First-principles data

With r2SCAN, we obtain for a Zn atom (neighbours O at 1.95, 1.96 and 2.00 Å; H at 1.58 Å; nearest metal Zn at 2.81 Å; 1.58 Å from the defect) at an O vacancy with one H 4.2 Å away (charge -1; as H on metal; the missing O was bonded to 4 Zn; the metals nearest to the vacant site are Zn at 1.5 Å, Zn at 1.7 Å, In at 2.1 Å, Zn at 2.7 Å and Zn at 3.3 Å) in amorphous In-Ga-Zn-O (In:Ga:Zn = 1:1:4) (remark: such values missed their lab check; a learned potential made the glass; it may ionize in a larger cell; metals trap two of the electrons, and in HSE06 such forms are almost never as stable as charge +1; the sign means little, as η is near 1) a ⁶⁷Zn quadrupolar coupling constant C_Q of 14.2 MHz and a quadrupolar asymmetry of 0.98. With TASK, we obtain for a V_O defect in the vicinity of the interface between Al₂O₃ and the In-terminated (001) surface of InP (5.8 Å into the amorphous Al2O3 from interface 1, the upper cation-terminated (001) face of InP against Al2O3, at a site bonded to 3 Al) (remark: one site in one model; a nearby site is lower; a lower state of another sort isn't counted; not converged with the cell's size; a lower structure may be missing; the same calculation in HSE06 missed its lab check) an effective correlation energy U_eff at charge state +1 of -1.04 eV. With r2SCAN, we obtain for an O atom (bonded to 3 Ga; 2.91 Å from the defect) at an O vacancy holding two H (charge 0; as two H on metals; the missing O was bonded to 3 Ga; nearest metals Ga at 1.8 Å, Ga at 2.1 Å, Ga at 2.2 Å, Ga at 3.1 Å and Zn at 3.4 Å) in amorphous gallium zinc oxide with an atomic Ga:Zn ratio of 5:1 (remark: such values missed their lab check; a learned potential made the glass) a C_Q(¹⁷O) of 4.82 MHz and a quadrupolar asymmetry of 0.33. With LDA, we obtain for monolayer α-In₂Se₃-type In₂S₂Se whose planes run S, In, Se, In, S from the bottom (uniform polarization switching, lattice not relaxed along the path) (remark: not checked against measurements) a uniform polarization reversal barrier of 16.94 meV per 5-atom cell. Calculations on a gain peak (mostly the Ge-H stretch of GeH bonded to three Ge) in the infrared difference spectrum (after less before, reacting groups only, field normal to the surface, 20 cm-1 line width) of the step SiH3CH3(g) → SiH2CH3* + H* (at the two atoms of one dimer (bare Ge and bare Ge)) on clean Ge(001)-2×1 (2.6 nm² cell) with r²SCAN+rVV10 (remark: not checked against measurements; the product may have lower forms) yield a gain in integrated IR intensity per cell, taken as that of one line of matching height of 22 km/mol. With PBE0-D3(BJ)/SMD//B3LYP-D4 with 12 explicit outer waters, we obtain for the aqueous ligand substitution [RhCl₃(H₂O)₃] + Cl⁻ → [RhCl₄(H₂O)₂]⁻ + H₂O (remark: the same calculation in ωB97M-V/SMD missed its lab check; the method's mean absolute error on like measurements is 3.3 log units) a log10 of the association constant at 25 °C of -2.6. With rev-vdW-DF2, we obtain for substitutional Mo at the Ti site 5.1 Å below the Si/Ti-terminated Ti₅Si₃(0001) surface a height of Mo relative to the top atomic plane of the clean surface of -5.11 Å, a deviation of the molybdenum atom from the regular lattice position of 0.13 Å, a r(Mo–nearest Si) of 2.57 Å, a r(Mo–nearest Ti) of 3.05 Å, a Bader charge on Mo of -0.14 e and a maximum relaxation distance of any host atom of 0.07 Å. Calculations on the wet-etch step in which aqueous HF₂⁻ breaks the Si-H bond of the silicon model cluster SiH(SiH₃)F-H (3 extra explicit H2O, [etchant] = 1 M, associative pathway) with DLPNO-CCSD(T)/CBS//B3LYP-D4 plus ωB97M-V/SMD solvation (remark: this method missed its lab check; the change with temperature is unreliable) yield a log10 of the Eyring rate constant per bond (s⁻¹) at 80 °C and 1 M etchant of 2.6. With PBE0-D3(BJ)/SMD//B3LYP-D4, we obtain for the combined attack of H₃PO₄(aq) and H₃O⁺(aq) that cleaves the Si–N bond in silicon nitride modeled as the cluster Si(OH)₂F-NHSiH₃ (1 M pre-complexed etchant, +3 explicit H2O, associative route) (remark: this method missed its lab check) a Gibbs free energy of the reactant complex relative to the separated reactants at 25 °C of 17.0 kJ/mol, a first transition-state free energy referenced to the reactants at infinite separation (silicon–oxygen bond formation, 25 °C) of 28.2 kJ/mol, a free energy ΔG of the reaction intermediate referenced to infinitely separated reactants (adduct, 25 °C) of 4.7 kJ/mol, a free energy of the second transition state (Si–N bond breaking and 2 hydrogen transfers) with respect to the isolated reactants at 25 °C of 22.3 kJ/mol and a relative free energy of the product complex (PC) at 25 °C, with the sum of the isolated reactants set to zero of -42.3 kJ/mol. Calculations on Si–O bond cleavage in Si(OSiH₃)(OH)₂-OH (SiO₂ cluster model) by HF₂⁻ and NH₄⁺ in aqueous solution (1 M pre-complexed etchant, +3 explicit H2O, associative route) with B3LYP-D4/C-PCM (remark: this method missed its lab check) yield a Gibbs free energy rise ΔG (25 °C, between the two barrier-defining points of ωB97M-V) of 46.3 kJ/mol. Calculations on a substitutional tellurium dopant complexed with a substitutional gallium dopant in c-silicon (charge 0, spin 1/2, about C3v symmetry, nucleus: Si with 4 Si at 2.36 Å, 4.48 Å from the atom with the most spin, mean of 3 alike, the lower in isotropic coupling's size of 2 such) with HSE06 (remark: the cell is far too small for this state; sensitive to the k-mesh; the isotropic part lacks core polarization) yield a smallest-magnitude principal value of the ²⁹Si hyperfine tensor of -13.0 MHz, a ²⁹Si principal hyperfine coupling constant (intermediate in magnitude) of -13.0 MHz and a ²⁹Si HF tensor principal value Aii (largest in magnitude) of -13.5 MHz. Calculations on the reaction SiH4* → SiH3* + H* on Ru/Si-terminated CsCl-type RuSi(110) precovered with 8.2 Cl per nm² (0.97 nm² cell) with r²SCAN+rVV10//rev-vdW-DF2 (remark: the same calculation in rev-vdW-DF2 missed its lab check on clean surfaces' barriers; the layer has a lower arrangement that the search missed; the surface itself rearranges; the layer rearranges into a higher form than its reference, and a lower one may exist; the search may have missed a lower arrangement of the layer; any barrier to entering the layer is left out) yield an ETS relative to the gas-phase reactant of -0.23 eV. With r²SCAN+rVV10//rev-vdW-DF2, we obtain for the surface reaction SiH₃N(CH₃)₂* → SiH₂N(CH₃)₂* + H* on the silicon-terminated (111) face of C54-phase TiSi₂ at an initial C₆H₆ coverage of 1.7 per nm² (slab area 1.82 × 10⁻¹⁴ cm² per cell) (remark: the same calculation in rev-vdW-DF2 missed its lab check on clean surfaces' barriers; any barrier to entering the layer is left out) an ETS relative to the gas-phase reactant of -0.98 eV. Calculations on a regular As-As bond with 2 added H atoms near the Al₂O₃/As-terminated GaAs(001) interface (1.0 Å below the upper Al₂O₃/As-terminated GaAs(001) interface (interface 1), in the GaAs) with HSE06 (remark: one site in one model; not checked against measurements) yield a passivation reaction energy Er (products minus reactants) using H₂ molecules as the reference, with the Fermi level halfway between the GaAs band edges of 0.16 eV. With RPBE on rescaled r²SCAN geometries, we obtain for a free-standing [110] NW (diameter 1.57 nm) of tantalum phosphide in I4₁md (58 atoms per unit cell, composition Ta₂₉P₂₉, T = 300 K, transport along the wire axis) (remark: not checked against measurements; partly reconstructed from the ideal cut) a conductance in the ballistic limit of 5.52 G₀, a ballistic conductance normalised to cross-sectional area of 0.217 ×10¹⁵ S/m², an area-normalized ballistic conductance relative to bulk of 4.07, a bulk-normalized conductivity (CRTA, same τ as bulk) of 1.56 and a majority-spin ballistic conductance fraction G_maj/(G_maj + G_min) of 48 %. With DD-PBE0 on HSE06 geometries, we obtain for phosphorus at the nitrogen position complexed with manganese at the gallium position in wurtzite gallium nitride (+1 charge state, S = 3/2, symmetry close to Cs) a total spin population on the Ga atoms of 0.10 electrons, a total spin population on the Mn atoms of 3.04 electrons, a total spin population on the N atoms of 0.00 electrons and a total spin population on the P atoms of -0.14 electrons. Calculations on CHCCHCCF₂* on Al/Cu-terminated θ-CuAl₂(101) with rev-vdW-DF2 (remark: this method missed its lab check) yield an adsorption energy E_ads (negative = bound) of -3.09 eV and a formation energy relative to CH₄(g), HF(g) and H₂(g) of 8.11 eV. With HSE06, we obtain for magnesium at the germanium position in hexagonal germania (total magnetic moment 1 μB for q = +1 and 0 μB for q = 0) (remark: it has rearranged away from the named sites; the same atoms are lower as another defect; the carrier moves to other atoms on the way, and a lower barrier may exist; such barriers missed their lab check, and real ones can be far lower) a height of the crossing point above the initial-state minimum in the configuration coordinate diagram, hole capture at q = 0 of 0.13 eV and a nonradiative hole capture barrier in the Marcus approximation, charge state 0 before capture of 0.02 eV. With PBEsol, we obtain for the band of the Si-N stretch of NH2 bonded to Si (mixed with the motion of the slab's own bonds; 6 modes per cell) at the reacting site after the step N-H* + MoF6 → N-MoF5* + HF on β-Si₃N₄(0001) with surface densities of 6.0 nm⁻² for NH₂ and 6.0 nm⁻² for NH (computational cell 1.5 nm² in area) (remark: such values missed their lab check in r2SCAN+rVV10; other bonds also changed, which the equation doesn't show; the product may have lower forms) an intensity-weighted average harmonic wavenumber of 850 cm⁻¹. Calculations on a Ga atom (bonded to 4 O; 3.63 Å from the defect) at interstitial H (charge -1; as H on metal; nearest metals Zn at 1.7 Å, In at 1.9 Å, Zn at 2.5 Å, Ga at 2.9 Å and In at 3.2 Å) in amorphous In-Ga-Zn-O (In:Ga:Zn = 5:1:3) with HSE06 on r²SCAN geometries (remark: such values missed their lab check; a learned potential made the glass; usually not the lowest form at this charge) yield a ⁷¹Ga NMR quadrupolar coupling parameter C_Q of 14.4 MHz. With r2SCAN, we obtain for cubic SrTiO₃ (Pm-3m) with a 3.7% Zr fraction on the Ti sublattice (6.2×10²⁰ cm⁻³) (periodic array of neutral dopants, at the undoped r2SCAN lattice, site symmetry m-3m) (remark: not checked against measurements; forms that distort the whole host were lower) an average first-shell distance around zirconium of 2.037 Å, a displacement Δr of Zr relative to the host lattice site of 0.00 Å and an average distance from the original host atom to its nearest neighbors before substitution of 1.953 Å. Calculations on a free-standing [0001] NW (diameter 1 nm) of rhenium in P6₃/mmc (24 atoms/cell, 300 K, I ∥ wire axis) with RPBE on rescaled r²SCAN geometries (remark: not checked against measurements) yield a conductance in the ballistic limit of 9.60 G₀, a ballistic conductance normalised to cross-sectional area of 0.925 ×10¹⁵ S/m², an area-normalized ballistic conductance relative to bulk of 0.620 and a bulk-normalized conductivity (CRTA, same τ as bulk) of 0.405. Calculations on monoclinic HfO₂, space group P21/c, doped with magnesium (6.25% of cation sites) and containing 3.12% compensating oxygen vacancies (εxx = εyy = -2% referred to the polar phase's (001) plane, this phase's own lowest-energy orientation, one SQS realization, Hf₃₀Mg₂O₆₂) with PBEsol (remark: not checked against measurements) yield an energy above the polar Pca2_1 film of -49.5 meV per formula unit. With r2SCAN, we obtain for an aluminum vacancy complexed with scandium at the aluminum position in 2H-aluminum nitride (total magnetic moment 1 μB for q = -2 and 0 μB for q = -3, metastable configuration at q = -2) (remark: such values missed their lab check) a reorganization energy in charge state -2, from the optimized geometry of charge state -3 of 0.52 eV, an electron–phonon coupling strength (Huang–Rhys factor) in charge state -2, from the geometry of charge state -3 of 9.8, an effective phonon energy ħΩ in charge state -2, along the -2/-3 configuration coordinate of 41 meV, a reorganization energy in charge state -3, from the optimized geometry of charge state -2 of 0.72 eV, an electron–phonon coupling strength (Huang–Rhys factor) in charge state -3, from the geometry of charge state -2 of 13 and an effective phonon energy ħΩ in charge state -3, along the -2/-3 configuration coordinate of 46 meV. With TASK, we obtain for interstitial O near the interfaces of the Hf₀.₅Zr₀.₅O₂/SiO₂ stack on Si(001) (0.1 Å into the Si from interface 4, lower (001) face of Si against SiO₂, bonded to 2 Si at charge 0 and to 2 Si at charge -2) (remark: one site in one model; the defect moves or rebonds away from this site; not converged with the cell's size; its depth differs with its charge; the same calculation in HSE06 missed its lab check) an effective correlation energy U_eff at charge state -1 of 0.04 eV. With rev-vdW-DF2, we obtain for a bilayer of MoSiGeN4 (N-Ge-N-Mo-N-Si-N from the bottom) on MoSi2N4 in AbBcBbA CbBaBbC stacking (atomic planes listed from the bottom, A/B/C for anions, layers strained to share one in-plane unit cell) (remark: not checked against measurements) an energy of this stacking minus that of AbBcBbA BaAcAaB stacking of 34.41 meV per unit cell, a vertical distance between the nearest atomic planes of adjacent layers of 3.054 Å, an out-of-plane potential difference (top minus bottom, in vacuum) of 552.3 mV, a rigid-layer shear (C) mode frequency of 9.7 cm⁻¹ and an interlayer breathing frequency ωLB in the rigid-layer model of 28.6 cm⁻¹. Calculations on NH₂ on unpassivated, bare Ag(111) (molecular adsorption, coverage 0.87 nm⁻²) with r²SCAN+rVV10 (remark: this method missed its lab check) yield an adsorption energy (negative if bound) of -1.90 eV. With PBEsol on rescaled r²SCAN geometries, we obtain for phosphorus trapped by the cobalt vacancy in cobalt aluminide in Pm-3m (P coordinated by 8 Al and 6 Co, vacancy formation energy included, P referenced to P2 gas and removed Co to elemental Co) (remark: not checked against measurements; run without spin, though r2SCAN would give the crystal moments) an E_sol (no ZPE) of 1.21 eV and a solution energy including r2SCAN zero-point energy of 1.23 eV. With r2SCAN, we obtain for solute Sb atoms in dititanium nitride in P4₂/mnm (element-rich limits at μi = μi(pure element) or where a vacancy formation energy reaches zero, other compounds neglected) (remark: not checked against measurements) an activation energy for interstitial diffusion at equilibrium under Ti-rich conditions, referenced to the most stable site of 2.16 eV and an activation energy for interstitial diffusion at equilibrium under N-rich conditions, referenced to the most stable site of 4.37 eV. Calculations on a C atom (in a molecule with no bond to the surface; bonded to 3 H and C; one of 3 alike) of intact adsorbed Sb(OEt)3 on (101) face of alpha-cristobalite SiO₂ carrying 4.9 hydroxyls per square nanometre as single silanols (adsorption density 0.61 nm⁻²) with HSE06 ΔSCF on r²SCAN+rVV10 geometries (remark: not checked against measurements; less sure, as electrons probably drifted into a level that the hole pulls down) yield a core-level C 1s binding-energy shift (relative to C bonded to 3 H and C in gaseous Sb(OEt)3) of 0.00 eV. With B3LYP-D4/C-PCM, we obtain for the first intermediate in the aqueous cleavage of the Si-C bond of SiF3-CH=CH2 (a cluster model of a low-k film, as made or after a plasma) by water (3 further explicit waters, in pure water, associative path; at this point: adduct) a Si-C bond distance (bond to the leaving group) of 1.858 Å, a length of the new Si-O bond of 1.741 Å and a new bond–leaving group bond angle of 122 °. With PBEsol on HSE06 geometries, we obtain for an arsenic vacancy complexed with carbon at the arsenic position in zincblende gallium arsenide in F-43m (charge +1, spin 1/2, about Cs symmetry, nucleus: Ga with 4 As at 2.45 to 2.48 Å, 4.0 Å from the atom with the most spin, mean of 2 alike) (remark: this charge is never the stable one; the isotropic part lacks core polarization) an A_iso(⁶⁹Ga) of 53.6 MHz and an anisotropic part (A∥ − a_iso)/2 of the ⁶⁹Ga hyperfine interaction of 3.10 MHz.